DFT results

With CCSD(T)//ωB97X-D3(BJ), we obtain for the gas-phase dissociative ionization e⁻ + HfF3(NMe2) → HfF3 + NMe2⁺ + 2 e⁻ (remark: not checked against measurements; a ground state's spin is unsure; the ion is taken intact, though it has a lower isomer) a thermochemical onset at 0 K of 13.10 eV.